the sublimation 1/2 Cd2(C12H28NP2Se2)2(Me)2(s) → CdC13H31NP2Se2(g) (C12H28NP2Se2 has SMILES CC(C)P(=[Se])(N=P([Se-])(C(C)C)C(C)C)C(C)C) (molecular crystal, space group P-1, 1 formula unit per primitive cell) was studied in rev-vdW-DF2 (remark: this method missed its lab check on differences between like compounds; this functional's sublimation energies depend on the pseudopotentials), where its static sublimation energy (no vibrations) equals 150.9 kJ/mol and its sublimation enthalpy at 298 K equals 146.7 kJ/mol.
the sublimation La2(C2H12B2N)6(s) → La2(C2H12B2N)6(g) (C2H12B2N has SMILES [BH3-][N+]([BH3-])(C)C) (molecular crystal, space group Pna21, 4 formula units per primitive cell, hypothetical packing copied from the Y analogue) was studied in PBE0-D4//rev-vdW-DF2 (remark: the same calculation in rev-vdW-DF2 missed its lab check on differences between like compounds), where its static sublimation energy (no vibrations) equals 146.5 kJ/mol, its sublimation enthalpy at 298 K (estimated as the static energy minus 2RT) equals 141.6 kJ/mol and its D4 dispersion part of the static sublimation energy equals 169.7 kJ/mol.
solid La(C17H29)2(BH4) (C17H29 has SMILES CC(C)(C)c1cc(C(C)(C)C)[c-](C(C)(C)C)c1) (molecular crystal, space group C2/c, 2 formula units per primitive cell, hypothetical packing copied from the Dy analogue) was studied in rev-vdW-DF2 (remark: this method missed its lab check on differences between like compounds; the molecule's bonding changes as it leaves the crystal; this functional's sublimation energies depend on the pseudopotentials), where its static sublimation energy (no vibrations) equals 154.2 kJ/mol, its sublimation enthalpy at 298 K (estimated as the static energy minus 2RT) equals 149.2 kJ/mol, its energy to separate the crystal into unrelaxed molecules equals 178.0 kJ/mol and its energy change of a free molecule on relaxing from its shape in the crystal equals -23.8 kJ/mol.
the sublimation 1/2 Al2(tBu)4(CH5N2)2(s) → AlC9H23N2(g) (CH5N2 has SMILES CN[NH-]) (molecular crystal, space group P21/c, 4 formula units per primitive cell, hypothetical packing copied from the Ga analogue) was studied in PBE0-D4//rev-vdW-DF2 (remark: the same calculation in rev-vdW-DF2 missed its lab check on differences between like compounds), where its static sublimation energy (no vibrations) equals 158.9 kJ/mol and its sublimation enthalpy at 298 K (estimated as the static energy minus 2RT) equals 154.0 kJ/mol.
Within rev-vdW-DF2, solid Mo(C6H8N)3 (C6H8N has SMILES Cc1ccc(C)[n-]1) (molecular crystal, space group P21/c, 8 formula units per primitive cell) (remark: this method missed its lab check on differences between like compounds; this functional's sublimation energies depend on the pseudopotentials) is found to have a static sublimation energy (no vibrations) of 126.6 kJ/mol, a sublimation enthalpy at 298 K (estimated as the static energy minus 2RT) of 121.6 kJ/mol, an energy to separate the crystal into unrelaxed molecules of 132.6 kJ/mol and an energy change of a free molecule on relaxing from its shape in the crystal of -6.0 kJ/mol.
Within PBE0-D4//rev-vdW-DF2, solid Pb(C14H24P)2 (C14H24P has SMILES Cc1c(C(C)(C)C)[p-]c(C(C)(C)C)c1C) (molecular crystal, space group P21/c, 4 formula units per primitive cell) (remark: the same calculation in rev-vdW-DF2 missed its lab check on differences between like compounds) is found to have a static sublimation energy (no vibrations) of 129.2 kJ/mol, a sublimation enthalpy at 298 K (estimated as the static energy minus 2RT) of 124.2 kJ/mol and a D4 dispersion part of the static sublimation energy of 160.0 kJ/mol.
solid Cd(tmeda)(C8H4F3O2S)2 (C8H4F3O2S has SMILES O=C(C=C([O-])C(F)(F)F)c1cccs1) (molecular crystal, space group P21/c, 4 formula units per primitive cell) was studied in rev-vdW-DF2 (remark: this method missed its lab check on differences between like compounds; this functional's sublimation energies depend on the pseudopotentials), where its static sublimation energy (no vibrations) equals 188.3 kJ/mol, its sublimation enthalpy at 298 K (estimated as the static energy minus 2RT) equals 183.3 kJ/mol, its energy to separate the crystal into unrelaxed molecules equals 203.0 kJ/mol and its energy change of a free molecule on relaxing from its shape in the crystal equals -14.7 kJ/mol.
Within r2SCAN+rVV10//rev-vdW-DF2, solid Zn(C13H22N)(Et) (C13H22N has SMILES Cc1c(C)c(CCN(C)C)[c-](C)c1C) (molecular crystal, space group P21/c, 8 formula units per primitive cell) (remark: the same calculation in rev-vdW-DF2 missed its lab check on differences between like compounds; the molecule's bonding changes as it leaves the crystal) is found to have a static sublimation energy (no vibrations) of 122.2 kJ/mol and a sublimation enthalpy at 298 K (estimated as the static energy minus 2RT) of 117.2 kJ/mol.